First-principles data

crystal & space group & case & method & remark & result \\
\hline
amorphous In-Ga-Zn oxide (In:Ga:Zn = 1:3:6) & - & O atom (bonded to 4 Zn; 3.03 Å from the defect) at an O vacancy holding two H (charge +2; as one H on metal and a hydroxyl; the missing O was bonded to 1 Ga and 3 Zn; nearest metals Ga at 1.7 Å, Zn at 2.0 Å, Zn at 2.1 Å, Zn at 2.4 Å and Ga at 3.3 Å) & LAK on r2SCAN geometries & such values missed their lab check; a learned potential made the glass; includes a lasting rearrangement of the glass & electric quadrupole coupling constant C_Q of the O-17 nucleus -2.88 MHz \\
dissociation of adsorbed SiHCl into adsorbed SiCl and H on the Co/Si-terminated CoSi2(110) surface & - & - & harmonic transition-state theory on optB88-vdW//rev-vdW-DF2 & the same calculation in rev-vdW-DF2 missed its lab check on barriers & base-10 logarithm of the forward reaction rate constant in s⁻¹ at 200 °C 11.8; base-10 logarithm of the forward reaction rate constant in s⁻¹ at 300 °C 12.0; base-10 logarithm of the forward reaction rate constant in s⁻¹ at 400 °C 12.2; log10 of the reverse rate constant in s⁻¹ at 300 °C, per site at unit coverages 9.4 \\
amorphous In-Ga-Zn-O (In:Ga:Zn = 5:1:6) & - & Ga atom (neighbours O at 1.82, 1.82 and 1.82 Å; H at 1.66 Å; nearest metal Zn at 3.10 Å; 1.66 Å from the defect) at an O vacancy holding two H (charge 0; as two H on metals; the missing O was bonded to 2 In and 1 Ga; nearest metals Ga at 1.8 Å, In at 2.1 Å, Zn at 3.0 Å, In at 3.2 Å and Zn at 3.4 Å) & r2SCAN ΔSCF & not checked against measurements; a learned potential made the glass; includes a lasting rearrangement of the glass & core-electron binding energy shift ΔCEBE of Ga 2p from the Ga mean in the defect-free film 0.25 eV \\
Ru (0001), bare & - & inhibitor layer of 3-hexyne (bound by hexyne → C6H9* + ½ H2), 1.57 nm² surface unit cell & RPBE//r2SCAN+rVV10 & r2SCAN+rVV10 missed its lab check on layers' densities and losses & differential reaction energy per molecule between coverages of 0 and 0.6 nm⁻² -1.29 eV; differential reaction energy per molecule between coverages of 0.6 and 1.3 nm⁻² -1.12 eV; differential reaction energy per molecule between coverages of 1.3 and 1.9 nm⁻² -0.93 eV; differential reaction energy per molecule between coverages of 1.9 and 2.5 nm⁻² -0.51 eV; differential reaction energy per molecule between coverages of 2.5 and 3.2 nm⁻² 1.32 eV; differential reaction energy per molecule between coverages of 3.2 and 3.8 nm⁻² 2.35 eV \\
Ir(CH3C(O)CC(CH3)O) on the Ir(111) surface & - & - & rev-vdW-DF2 & - & Bader net charge Q_ads -0.47 e; work-function difference between the surface with and without the adsorbate, one adsorbate per 1.03 nm² -1.07 eV; maximum harmonic vibrational wavenumber of the adsorbate 3059 1/cm \\
3R-molybdenum disulphide & R3m, no. 160 & B_i & DD-RSH-CAM & a lower state may be missing; this method missed its lab check & most positive stable charge state 1 e; lowest thermodynamically stable charge state -1 e \\
carbon-doped oxide (SiCOH) with two CH3 for every three Si (amorphous Si27C18O45H54 model) & - & reaction Si-CH3 + HBr → Si-Br + CH4 of one molecule with one Si-CH3 bond, attack at the Si of one SiO3C1 unit, 1.85 Å bond taken as typical, leaving C attached to 3 H and 1 Si at 108°, 112° and 113° to this bond & rev-vdW-DF2 on r2SCAN+rVV10 geometries & the same calculation in r2SCAN+rVV10 missed its lab check on reaction energies; the glass is a bond-switching model & reaction energy E_rxn (w.r.t. the isolated molecule and bare glass, by-product outgassed, negative if downhill) -0.94 eV \\
the gas-phase dissociation RuCl3(OH) → RuCl3 + OH & - & - & r2SCAN-D4//ωB97X-D3(BJ) & not checked against measurements & bond cleavage energy at 0 K 2.64 eV \\
Mg-doped tetragonal (P42/nmc) Hf0.5Zr0.5O2 with Mg on 3.12% of cation sites and compensating vacancies on 1.56% of O sites & - & in-plane cell vectors of the polar phase's (001) plane scaled by +1% biaxial strain, own orientation of lowest energy, one special quasi-random Zr16Hf15MgO63 cell & r2SCAN+rVV10 & the tetragonal cell is distorted, and is tetragonal only on average & ECN(O) 3.2; mean bond distance of O to its bonded neighbours 2.135 Å \\
amorphous Si36O75H6 cell representing SiO2 with one OH per six silicon atoms & - & one H2 molecule, at the bottleneck of one simulation cell, within a ring of 11 Si and 11 O, centered 2.32 Å from the nearest atom of the unperturbed glass, shortest contact H···O 2.25 Å & rev-vdW-DF2 on r2SCAN+rVV10 geometries & not checked against measurements; the glass is a bond-switching model & gas permeation barrier, taken as the maximum insertion energy along the easiest path through the glass with respect to the free gas 0.29 eV; activation energy for diffusion, from the most stable site to the top of the easiest path through the glass 0.43 eV \\
COH adsorbed on the Si-terminated C54 TiSi2(111) surface & - & - & RPBE//rev-vdW-DF2 & the same calculation in rev-vdW-DF2 missed its lab check & E_form (ref. CH4(g), H2O(g), H2(g)) 2.92 eV \\
CH3CH2CHC adsorbed on Al3Sc(111) exposing both Al and Sc atoms & - & - & RPBE//rev-vdW-DF2 & the same calculation in rev-vdW-DF2 missed its lab check & reaction energy of formation from gaseous CH4 and gaseous H2 4.33 eV \\
bare, unpassivated (-111) surface of the monoclinic polymorph of HfO2 & - & surface O atom (bonded to 2 Hf, and to Si of the adsorbate; 0.1 Å above the adsorbate-free surface's top heavy atom) beside reacted SiF4 (split into F3Si (on Hf and O) and F (on Hf)), at a coverage of 0.76/nm² & r2SCAN ΔSCF on r2SCAN+rVV10 geometries & its lab check passed, but had no case like this; other products may be lower & binding energy Eb of the oxygen 1s level with respect to the vacuum level of the surface without adsorbates (calibrated to one measured line) 537.34 eV; O 1s binding energy shift relative to the substrate peak 1.85 eV; ΔBE_initial(O 1s) vs. substrate peak 0.85 eV; final-state (screening) contribution to the O 1s binding energy shift from the substrate line 1.00 eV \\
bare TiN(100) surface & - & reaction [C2H5O]* + RuCp2 → C5H5* + [C2H5O]Ru(C5H5) (RuCp2 = bis(cyclopentadienyl)ruthenium) at a full inhibitor layer of ethanol (bound by EtOH → C2H5O* + ½ H2; 6.7 per nm²), less one molecule per cell,, in-plane cell area 1.78 nm², pressure of the gas 10 Pa & transition-state theory on rev-vdW-DF2//r2SCAN+rVV10 & not checked against measurements; a lower path may exist; from a constrained structure, not a true saddle; its electronic state is in doubt; the final products' energy is unknown; with estimated vibrations & common logarithm of the net per-site reaction rate in s⁻¹ at 150 °C, competition from other reactions ignored -49.8; common logarithm of the net per-site reaction rate in s⁻¹ at 250 °C, competition from other reactions ignored -40.2; common logarithm of the net per-site reaction rate in s⁻¹ at 350 °C, competition from other reactions ignored -33.7 \\
Cu adatom on bare NiAl(110) & - & - & r2SCAN+rVV10 & this method missed its lab check on barriers & lowest hopping diffusion barrier 0.418 eV \\
dissociative ionization of gaseous TeO(OH) to TeO⁺ + OH + 2e⁻ by electron impact & - & - & CCSD(T)//ωB97X-D3(BJ) & not checked against measurements & minimum energy thermochemically required for the reaction at 0 K 11.93 eV \\
bare W(110) & - & reaction benzotriazole → C6H5N3* (with its ring open), 1.13 nm² cell, gas at 10 Pa & transition-state theory on optB88-vdW//r2SCAN+rVV10 & r2SCAN+rVV10 missed its lab check on sticking probabilities & Arrhenius Ea of the reaction from the adsorbed state at 250 °C 0.03 eV; decadic logarithm of the rate coefficient in s⁻¹ for reaction out of the adsorbed state at 250 °C 13.0; lg(k_rev/s⁻¹), T = 250 °C 3.1; base-10 logarithm of the reactive sticking coefficient, 250 °C 0.0 \\
bare GaAs(110) surface & - & C atom (in C2H6In; bonded to 3 H and In; one of 2 alike) of reacted InMe3 (split into C2H6In (on As) and CH3 (on Ga)), at a coverage of 0.74/nm² & PBEsol ΔSCF on r2SCAN+rVV10 geometries & not checked against measurements; other products may be lower & C 1s core-level shift relative to C bonded to 3 H and In in gas-phase InMe3 -0.86 eV \\
gaseous P(OEt)⁻ & - & doublet, anion of: ethoxophosphorus & ωB97X-D3(BJ) & - & energy of zero-point vibrations 1.906 eV \\
the reactant complex of the gas-phase reaction MoOF4 + HOSiH2OSiH2OH → MoO(OSiH2OSiH2OH)F3 + HF & - & singlet; second reactant: a molecular model of a pair of neighbouring silanols; surface modeled: silica & ωB97X-D3(BJ) & - & Mo-F internuclear distance for the bond broken in going from reactants to products 1.88 Å; MBO of the Mo–F bond that breaks in the reaction 0.79; H-O internuclear distance for the bond broken in going from reactants to products 0.97 Å; MBO of the H–O bond that breaks in the reaction 0.90; d(Mo–O) for the bond formed by the reaction 2.37 Å; Mayer bond order of the Mo–O bond formed in the reaction 0.28 \\
C11b WSi2 (112)[1-10] symmetric tilt grain boundary containing interstitial F & - & area per solute atom of 0.82 nm² & GGA-PBEsol & not checked against measurements & minimum segregation energy over all sites, referenced to an interstitial site in bulk WSi2 (negative = attractive) -3.29 eV \\
[GeCl4] species in an aqueous medium & - & tetrahedral, spin multiplicity 1 & B3LYP-D4/C-PCM with no outer waters & - & Ge-Cl distance 2.143 Å \\
zincite (zinc oxide) & - & potassium substituting for zinc, total magnetization (μB): 1 for q = 0, 0 for q = -1 & HSE & such barriers missed their lab check, and real ones can be far lower & classical e⁻ capture barrier (CCD curve crossing, q_initial = 0) 0.34 eV \\
a-Al2O3 slab with 7.2 surface OH per nm² & - & MoO2Cl2 adsorbed on a full inhibitor layer of acetic acid (bound by AcOH + OH* → C2H3O2* + H2O; 5.4 per nm²), less one molecule per cell,, in-plane cell area 1.11 nm², pressure of the gas 10 Pa & transition-state theory on ωB97M-V//r2SCAN+rVV10 & not checked against measurements; one patch of a glass that a learned potential made; the reference layer relaxed to a lower form; the slab has a lower form; with estimated vibrations & log₁₀ of the equilibrium fractional surface coverage of the undissociated molecule at 400 °C, reactions excluded -4.8 \\
an isolated pair of neutral Ag and Pb atoms & - & lowest electronic state found, relative to the separate atoms & scalar-relativistic MP2 & not checked against measurements; lacks spin-orbit coupling, which matters here & V(r = 2 Å) 2.133 eV; V(r = 2.2 Å) -0.443 eV; V(r = 2.4 Å) -1.397 eV \\
gaseous Fe(CO)4(OH2) & - & - & ωB97M-V//PBE0-D3(BJ) & - & ground-state 2S+1 1 \\
doubly H-occupied O vacancy in amorphous indium gallium zinc oxide (In:Ga:Zn = 1:3:2) & - & averaged over sites & HSE06 + transition-state theory with r2SCAN prefactors & a learned potential made the glass; not checked against measurements & log10 hop frequency per second over the lowest barrier taking two H bonded to metals to H2, charge 0, 100 °C -4.4; log10 hop frequency per second over the lowest barrier taking two H bonded to metals to H2, charge 0, 250 °C 0.8; log10 hop frequency per second over the lowest barrier taking two H bonded to metals to H2, charge 0, 400 °C 3.7 \\
clean Si(100)-p(2×2) with buckled dimers & - & C atom (bonded to 3 H and Pt; C-Pt 2.03 Å; one of 2 alike) of intact adsorbed Pt(MeCp)Me3, at a coverage of 0.85/nm² & HSE06 ΔSCF on r2SCAN+rVV10 geometries & not checked against measurements; partly dissociated, with a bond stretched by over 18%; at best metastable, as a reacted form is lower; less sure, as electrons probably drifted into a level that the hole pulls down & core-level C 1s binding-energy shift (relative to C bonded to 3 H and Pt in gaseous Pt(MeCp)Me3) 0.20 eV \\
an adlayer of atomic O on Ni(111) & - & 0.85 nm² cell & rev-vdW-DF2 & the surface itself rearranges & work function at a coverage of 14.2 per nm² 6.91 eV; average QTAIM (Bader) charge per adsorbate at 14.2 nm⁻² -0.71 e \\
ZrSi2 & Cmcm & Zr on Si's site, site of multiplicity 4 and symmetry m2m, lowest such form found & PBEsol + dilute-defect thermodynamics with r2SCAN vibrations & not checked against measurements & base-10 logarithm of the equilibrium number of defects per lattice site at 400 °C in the stoichiometric compound -27.5; log₁₀ of the thermal-equilibrium defect concentration per lattice site at 400 °C for an 0.2 at.% Si excess -37.0; log₁₀ of the thermal-equilibrium defect concentration per lattice site at 400 °C for an 0.2 at.% Zr excess -6.6 \\
RhAl (rhodium aluminide) & Pm-3m, no. 221 & - & PBEsol + non-self-consistent spin-orbit coupling on rescaled r2SCAN geometries & not checked against measurements & bulk ballistic conductance per unit area along [1-21] at 300 K 0.436 ×10¹⁵ S/m² \\
wurtzite-structure AlN with 33.3% of its cation sites occupied by Y & - & (0001) monodomain film, in-plane biaxial strain +2%, a single quasi-random Al32Y16N48 configuration & GGA-PBEsol & the same calculation in r2SCAN+rVV10 missed its lab check & clamped-film piezoelectric coefficient d33,f along the film normal 13.61 pm/V \\